Relaxed structures from a DFT study of Cu on W's site at the ⟨100⟩ edge dislocation in W (Im-3m)

They can include metastable forms and reference structures, such as a clean host or a free molecule. Learned potentials proposed many of the starting structures, and made any amorphous part.

The defect in the dipole's cell (CuW587), relaxed in PBEsol with the first 382 atoms held:
588
Lattice="33.445 0 0 0.0809 31.2054 2.2307 0 0 8.9226" pbc="T T T"
W 2.45 0.112 2.232
W 15.821 0.064 2.232
W 5.795 0.27 2.232
W 12.425 0.322 2.232
W 9.115 0.389 2.233
W 17.658 2.068 2.232
W 0.664 2.185 2.232
W 3.999 2.333 2.232
W 14.274 2.309 2.232
W 7.396 2.539 2.232
W 10.779 2.627 2.232
W 22.636 4.068 2.231
W 25.859 4.076 2.231
W 19.402 4.161 2.232
W 29.096 4.163 2.231
W 16.137 4.323 2.232
W 32.348 4.284 2.231
W 2.171 4.414 2.232
W 12.809 4.541 2.233
W 5.481 4.56 2.232
W 8.957 4.834 2.232
W 21.084 6.326 2.231
W 24.266 6.288 2.231
W 27.449 6.329 2.231
W 17.896 6.437 2.232
W 30.641 6.422 2.231
W 0.392 6.541 2.232
W 14.69 6.59 2.232
W 3.595 6.667 2.232
W 11.393 6.681 2.233
W 6.807 6.814 2.232
W 22.718 8.534 2.231
W 25.854 8.534 2.232
W 19.59 8.608 2.232
W 28.993 8.598 2.231
W 16.487 8.743 2.232
W 32.126 8.707 2.232
W 1.792 8.837 2.232
W 13.454 8.913 2.232
W 4.85 8.987 2.232
W 7.802 9.185 2.233
W 10.563 9.183 2.232
W 21.205 10.814 2.231
W 24.3 10.77 2.231
W 27.401 10.803 2.231
W 18.135 10.932 2.232
W 30.495 10.9 2.231
W 0.12 11.032 2.232
W 15.109 11.109 2.232
W 3.159 11.185 2.232
W 12.132 11.34 2.232
W 6.156 11.366 2.233
W 9.147 11.52 2.232
W 22.769 13.034 2.231
W 25.846 13.027 2.231
W 19.71 13.134 2.232
W 28.918 13.105 2.231
W 31.969 13.237 2.232
W 16.683 13.304 2.232
W 1.557 13.392 2.232
W 13.679 13.516 2.232
W 4.576 13.559 2.232
W 7.603 13.698 2.233
W 10.657 13.694 2.232
W 18.22 15.505 2.232
W 33.437 15.603 2.232
W 15.21 15.702 2.232
W 3.022 15.76 2.233
W 6.063 15.893 2.233
W 9.124 15.944 2.233
W 12.184 15.875 2.233
W 1.46 17.969 2.232
W 4.512 18.101 2.233
W 13.72 18.072 2.232
W 7.584 18.179 2.233
W 10.661 18.172 2.233
W 2.935 20.306 2.233
W 6.028 20.403 2.233
W 9.13 20.437 2.233
W 12.224 20.392 2.233
W 4.436 22.608 2.233
W 13.839 22.598 2.232
W 7.576 22.673 2.232
W 10.712 22.672 2.233
W 2.789 24.784 2.233
W 5.981 24.877 2.233
W 9.164 24.918 2.233
W 12.345 24.88 2.233
W 4.334 27.044 2.233
W 14.027 27.045 2.232
W 7.571 27.131 2.233
W 10.794 27.138 2.233
W 2.628 29.161 2.232
W 5.926 29.295 2.233
W 12.462 29.318 2.232
W 9.198 29.371 2.233
W 0.782 0.036 4.463
W 4.119 0.189 4.463
W 14.101 0.205 4.463
W 7.46 0.346 4.463
W 10.766 0.388 4.463
W 32.454 2.115 4.462
W 15.971 2.182 4.463
W 2.324 2.257 4.463
W 5.684 2.424 4.463
W 12.457 2.529 4.462
W 9.075 2.605 4.463
W 21.022 4.102 4.462
W 27.475 4.113 4.462
W 17.77 4.238 4.462
W 30.719 4.221 4.462
W 0.532 4.348 4.462
W 14.488 4.428 4.463
W 3.808 4.481 4.462
W 7.179 4.674 4.463
W 10.594 4.912 4.462
W 22.674 6.297 4.462
W 25.855 6.3 4.462
W 19.489 6.374 4.462
W 29.042 6.37 4.462
W 16.29 6.512 4.463
W 32.237 6.48 4.462
W 1.988 6.603 4.462
W 5.187 6.731 4.463
W 13.061 6.655 4.463
W 8.479 6.904 4.462
W 24.284 8.525 4.462
W 21.151 8.563 4.462
W 27.423 8.559 4.462
W 30.56 8.65 4.462
W 18.032 8.67 4.462
W 0.24 8.77 4.463
W 14.951 8.826 4.463
W 3.329 8.908 4.463
W 11.968 9.009 4.462
W 6.335 9.067 4.464
W 9.197 9.36 4.463
W 22.75 10.782 4.462
W 25.85 10.777 4.462
W 28.95 10.845 4.462
W 19.666 10.865 4.462
W 16.614 11.014 4.463
W 32.033 10.962 4.462
W 1.644 11.107 4.463
W 13.614 11.212 4.463
W 4.661 11.273 4.463
W 7.637 11.475 4.463
W 10.658 11.481 4.463
W 24.307 13.019 4.462
W 21.236 13.073 4.462
W 27.384 13.057 4.462
W 18.192 13.211 4.462
W 30.446 13.166 4.462
W 0.043 13.313 4.463
W 15.179 13.408 4.463
W 3.068 13.475 4.463
W 6.085 13.639 4.463
W 12.176 13.619 4.463
W 9.13 13.722 4.463
W 31.923 15.524 4.463
W 16.715 15.603 4.463
W 1.507 15.683 4.463
W 4.54 15.831 4.463
W 13.7 15.797 4.463
W 7.59 15.933 4.464
W 10.656 15.926 4.463
W 2.984 18.04 4.463
W 15.238 17.995 4.463
W 12.194 18.133 4.463
W 6.046 18.15 4.464
W 9.123 18.187 4.464
W 13.764 20.341 4.463
W 4.48 20.361 4.463
W 7.579 20.429 4.463
W 10.68 20.424 4.464
W 2.869 22.557 4.463
W 6.007 22.647 4.463
W 12.279 22.643 4.463
W 9.146 22.681 4.463
W 4.387 24.836 4.464
W 13.94 24.833 4.463
W 7.574 24.906 4.463
W 10.756 24.91 4.463
W 2.711 26.986 4.463
W 5.955 27.093 4.463
W 9.185 27.148 4.463
W 12.408 27.104 4.463
W 4.28 29.231 4.463
W 14.113 29.237 4.463
W 7.566 29.345 4.463
W 10.829 29.363 4.463
W 2.45 0.112 6.693
W 15.821 0.064 6.694
W 5.795 0.27 6.694
W 12.425 0.322 6.694
W 9.115 0.389 6.694
W 17.658 2.068 6.693
W 0.664 2.185 6.693
W 3.999 2.333 6.693
W 14.274 2.309 6.694
W 7.396 2.539 6.694
W 10.779 2.627 6.694
W 22.636 4.068 6.693
W 25.859 4.076 6.693
W 19.402 4.161 6.693
W 29.096 4.163 6.693
W 16.137 4.323 6.693
W 32.348 4.284 6.693
W 2.171 4.414 6.693
W 12.809 4.541 6.694
W 5.481 4.56 6.694
W 8.957 4.834 6.694
W 21.084 6.326 6.693
W 24.266 6.288 6.693
W 27.449 6.329 6.693
W 17.896 6.437 6.693
W 30.641 6.422 6.693
W 0.392 6.541 6.693
W 14.69 6.59 6.693
W 3.595 6.667 6.693
W 11.393 6.681 6.694
W 6.807 6.814 6.693
W 22.718 8.534 6.693
W 25.854 8.534 6.693
W 19.59 8.608 6.693
W 28.993 8.598 6.693
W 16.487 8.743 6.693
W 32.126 8.707 6.693
W 1.792 8.837 6.693
W 13.454 8.913 6.693
W 4.85 8.987 6.694
W 7.802 9.185 6.694
W 10.563 9.183 6.694
W 21.205 10.814 6.693
W 24.3 10.77 6.692
W 27.401 10.803 6.693
W 18.135 10.932 6.693
W 30.495 10.9 6.693
W 0.12 11.032 6.693
W 15.109 11.109 6.693
W 3.159 11.185 6.693
W 12.132 11.34 6.693
W 6.156 11.366 6.694
W 9.147 11.52 6.694
W 22.769 13.034 6.693
W 25.846 13.027 6.693
W 19.71 13.134 6.693
W 28.918 13.105 6.693
W 31.969 13.237 6.693
W 16.683 13.304 6.693
W 1.557 13.392 6.693
W 13.679 13.516 6.694
W 4.576 13.559 6.694
W 7.603 13.698 6.694
W 10.657 13.694 6.694
W 18.22 15.505 6.693
W 33.437 15.603 6.694
W 15.21 15.702 6.693
W 3.022 15.76 6.694
W 6.063 15.893 6.694
W 9.124 15.944 6.694
W 12.184 15.875 6.694
W 1.46 17.969 6.694
W 4.512 18.101 6.694
W 13.72 18.072 6.694
W 7.584 18.179 6.694
W 10.661 18.172 6.694
W 2.935 20.306 6.694
W 6.028 20.403 6.694
W 9.13 20.437 6.694
W 12.224 20.392 6.694
W 4.436 22.608 6.694
W 13.839 22.598 6.694
W 7.576 22.673 6.694
W 10.712 22.672 6.694
W 2.789 24.784 6.694
W 5.981 24.877 6.694
W 9.164 24.918 6.694
W 12.345 24.88 6.694
W 4.334 27.044 6.694
W 14.027 27.045 6.694
W 7.571 27.131 6.694
W 10.794 27.138 6.694
W 2.628 29.161 6.694
W 5.926 29.295 6.694
W 12.462 29.318 6.694
W 9.198 29.371 6.694
W 0.782 0.036 8.924
W 4.119 0.189 8.924
W 14.101 0.205 8.925
W 7.46 0.346 8.925
W 10.766 0.388 8.925
W 32.454 2.115 8.924
W 15.971 2.182 8.924
W 2.324 2.257 8.924
W 5.684 2.424 8.925
W 12.457 2.529 8.924
W 9.075 2.605 8.925
W 21.022 4.102 8.924
W 27.475 4.113 8.924
W 17.77 4.238 8.924
W 30.719 4.221 8.924
W 0.532 4.348 8.924
W 14.488 4.428 8.925
W 3.808 4.481 8.924
W 7.179 4.674 8.924
W 10.594 4.912 8.924
W 22.674 6.297 8.924
W 25.855 6.3 8.924
W 19.489 6.374 8.924
W 29.042 6.37 8.923
W 16.29 6.512 8.924
W 32.237 6.48 8.924
W 1.988 6.603 8.924
W 5.187 6.731 8.925
W 13.061 6.655 8.925
W 8.479 6.904 8.924
W 24.284 8.525 8.924
W 21.151 8.563 8.924
W 27.423 8.559 8.924
W 30.56 8.65 8.924
W 18.032 8.67 8.924
W 0.24 8.77 8.924
W 14.951 8.826 8.924
W 3.329 8.908 8.924
W 11.968 9.009 8.924
W 6.335 9.067 8.925
W 9.196 9.36 8.925
W 22.75 10.782 8.924
W 25.85 10.777 8.924
W 28.95 10.845 8.924
W 19.666 10.865 8.924
W 16.614 11.014 8.925
W 32.033 10.962 8.924
W 1.644 11.107 8.925
W 13.614 11.212 8.924
W 4.661 11.273 8.925
W 7.637 11.475 8.925
W 10.658 11.481 8.925
W 24.307 13.019 8.924
W 21.236 13.073 8.924
W 27.384 13.057 8.924
W 18.192 13.211 8.924
W 30.446 13.166 8.924
W 0.043 13.313 8.925
W 15.179 13.408 8.924
W 3.068 13.475 8.924
W 6.085 13.639 8.925
W 12.176 13.619 8.925
W 9.13 13.722 8.925
W 31.923 15.524 8.924
W 16.715 15.603 8.924
W 1.507 15.683 8.924
W 4.54 15.831 8.924
W 13.7 15.797 8.924
W 7.59 15.933 8.924
W 10.656 15.926 8.924
W 2.984 18.04 8.924
W 15.238 17.995 8.924
W 12.194 18.133 8.924
W 6.046 18.15 8.924
W 9.123 18.187 8.924
W 13.764 20.341 8.924
W 4.48 20.361 8.924
W 7.579 20.429 8.924
W 10.68 20.424 8.924
W 2.869 22.557 8.924
W 6.007 22.647 8.924
W 12.279 22.643 8.924
W 9.146 22.681 8.924
W 4.387 24.836 8.924
W 13.94 24.833 8.924
W 7.574 24.906 8.924
W 10.756 24.91 8.924
W 2.711 26.986 8.924
W 5.955 27.093 8.924
W 9.185 27.148 8.924
W 12.408 27.104 8.924
W 4.28 29.231 8.924
W 14.113 29.237 8.924
W 7.566 29.345 8.924
W 10.829 29.363 8.924
W 24.235 1.839 2.231
W 20.967 1.899 2.231
W 27.503 1.905 2.231
W 30.797 2.041 2.232
W 21.248 15.334 2.23
W 24.306 15.264 2.23
W 27.367 15.314 2.229
W 30.408 15.446 2.232
W 22.778 17.52 2.227
W 25.828 17.512 2.228
W 28.854 17.645 2.229
W 19.755 17.69 2.23
W 31.873 17.814 2.232
W 16.748 17.902 2.232
W 24.293 19.701 2.223
W 27.282 19.831 2.233
W 21.304 19.854 2.228
W 30.274 20.018 2.231
W 18.324 20.093 2.231
W 33.31 20.175 2.232
W 15.295 20.275 2.232
W 22.885 21.985 2.224
W 25.66 21.995 2.25
W 28.586 22.217 2.232
W 19.988 22.281 2.234
W 31.637 22.37 2.233
W 1.303 22.5 2.233
W 16.947 22.462 2.232
W 22.043 24.446 2.218
W 26.571 24.399 2.193
W 29.826 24.536 2.234
W 18.751 24.611 2.233
W 33.032 24.667 2.234
W 15.539 24.77 2.232
W 24.311 26.349 2.193
W 20.667 26.642 2.242
W 27.927 26.621 2.229
W 31.249 26.788 2.233
W 1.079 26.923 2.232
W 17.31 26.88 2.232
W 22.623 28.626 2.243
W 25.99 28.634 2.225
W 19.178 28.896 2.233
W 29.41 28.858 2.232
W 32.756 29.019 2.231
W 15.778 29.135 2.232
W 24.31 30.82 2.234
W 20.994 30.913 2.234
W 27.62 30.917 2.23
W 17.608 31.142 2.232
W 30.969 31.088 2.232
W 22.604 1.851 4.463
W 25.865 1.855 4.463
W 19.314 1.977 4.461
W 29.145 1.969 4.462
W 24.248 4.061 4.462
W 22.774 15.282 4.462
W 25.839 15.273 4.462
W 19.731 15.409 4.462
W 28.89 15.373 4.462
W 24.302 17.488 4.462
W 21.256 17.582 4.462
W 27.347 17.561 4.462
W 30.364 17.729 4.462
W 18.252 17.797 4.462
W 33.388 17.894 4.462
W 22.783 19.715 4.462
W 25.797 19.721 4.462
W 28.773 19.928 4.462
W 19.822 19.985 4.462
W 31.787 20.101 4.462
W 1.396 20.244 4.463
W 16.817 20.192 4.462
W 24.236 21.858 4.462
W 27.092 22.125 4.462
W 21.473 22.165 4.463
W 30.093 22.298 4.462
W 18.484 22.374 4.462
W 33.186 22.438 4.463
W 15.399 22.538 4.463
W 24.905 24.331 4.464
W 20.381 24.517 4.462
W 28.188 24.469 4.462
W 31.426 24.604 4.463
W 1.187 24.728 4.463
W 17.149 24.694 4.463
W 22.68 26.375 4.463
W 26.206 26.532 4.462
W 29.594 26.713 4.462
W 18.98 26.771 4.463
W 32.889 26.858 4.463
W 15.668 26.967 4.463
W 24.321 28.585 4.462
W 20.94 28.72 4.463
W 27.723 28.764 4.462
W 31.09 28.941 4.462
W 17.47 29.02 4.462
W 0.97 29.091 4.463
W 22.658 30.842 4.462
W 25.961 30.847 4.462
W 19.318 31.014 4.462
W 29.297 31.005 4.462
W 32.64 31.167 4.462
W 24.236 1.838 6.692
W 20.967 1.902 6.693
W 27.502 1.905 6.693
W 30.796 2.039 6.693
W 21.248 15.334 6.694
W 24.306 15.264 6.694
W 27.367 15.314 6.694
W 30.408 15.446 6.693
W 22.778 17.52 6.697
W 25.827 17.512 6.696
W 28.854 17.644 6.695
W 19.754 17.689 6.694
W 31.873 17.814 6.693
W 16.748 17.902 6.693
W 24.294 19.701 6.701
W 27.282 19.831 6.691
W 21.303 19.853 6.697
W 30.274 20.018 6.694
W 18.324 20.093 6.693
W 33.31 20.175 6.693
W 15.295 20.275 6.693
W 22.884 21.983 6.701
W 25.66 21.996 6.673
W 28.586 22.217 6.692
W 19.988 22.281 6.691
W 31.637 22.37 6.692
W 1.303 22.5 6.693
W 16.947 22.462 6.693
W 22.045 24.446 6.707
W 26.572 24.4 6.732
W 29.827 24.536 6.691
W 18.751 24.611 6.692
W 33.032 24.666 6.692
W 15.539 24.77 6.694
W 24.311 26.35 6.732
W 20.667 26.642 6.683
W 27.928 26.621 6.695
W 31.249 26.789 6.693
W 1.079 26.923 6.693
W 17.31 26.88 6.693
W 22.622 28.625 6.682
W 25.99 28.635 6.699
W 19.177 28.896 6.691
W 29.41 28.858 6.693
W 32.756 29.019 6.694
W 15.778 29.135 6.693
W 24.31 30.819 6.69
W 20.994 30.913 6.69
W 27.62 30.917 6.695
W 17.608 31.142 6.692
W 30.969 31.088 6.693
W 22.604 1.851 8.923
W 25.865 1.855 8.923
W 19.314 1.977 8.925
W 29.145 1.968 8.924
W 24.248 4.06 8.923
W 22.775 15.286 8.923
W 25.839 15.277 8.923
W 19.733 15.413 8.924
W 28.889 15.375 8.923
W 24.303 17.499 8.923
W 21.264 17.6 8.923
W 27.342 17.575 8.923
W 30.363 17.731 8.924
W 18.253 17.798 8.924
W 33.387 17.894 8.924
W 22.811 19.788 8.923
W 25.777 19.776 8.923
W 28.769 19.932 8.923
W 19.823 19.985 8.924
W 31.787 20.099 8.924
W 1.397 20.245 8.924
W 16.817 20.193 8.924
W 24.293 22.13 8.923
W 27.105 22.125 8.923
W 21.48 22.162 8.924
W 30.106 22.293 8.924
W 18.484 22.374 8.924
W 33.19 22.437 8.924
W 15.4 22.538 8.924
W 20.364 24.511 8.924
W 28.249 24.461 8.924
W 31.435 24.601 8.924
W 1.191 24.727 8.924
W 17.148 24.695 8.924
Cu 24.313 24.676 8.924
W 22.443 26.486 8.924
W 26.205 26.466 8.923
W 29.605 26.716 8.924
W 18.986 26.773 8.924
W 32.89 26.857 8.924
W 15.669 26.968 8.924
W 24.304 28.593 8.924
W 27.706 28.747 8.923
W 20.906 28.756 8.923
W 31.09 28.945 8.924
W 17.471 29.022 8.924
W 0.971 29.09 8.924
W 22.659 30.84 8.923
W 25.958 30.843 8.923
W 19.311 31.023 8.924
W 29.292 31.002 8.924
W 32.639 31.166 8.924
